Computed values

- am-SiO2 with a surface OH concentration of 4.1 per nm², C atom (in a molecule with no bond to the surface; bonded to H, 2 C and Hf; one of 10 alike) of intact adsorbed HfCp2Cl2, adsorbate coverage of 0.69 per nm²: r²SCAN ΔSCF on r²SCAN+rVV10 geometries (remark: not checked against measurements; one small patch, and a learned potential made the glass; the surface is metastable, as it has a lower form) core-level C 1s binding-energy shift (relative to C bonded to H, 2 C and Hf in gaseous HfCp2Cl2) -0.57 eV, initial-state part of the C 1s shift (relative to C bonded to H, 2 C and Hf in gaseous HfCp2Cl2) 0.03 eV, final-state (screening) part of the C 1s shift (relative to C bonded to H, 2 C and Hf in gaseous HfCp2Cl2) -0.60 eV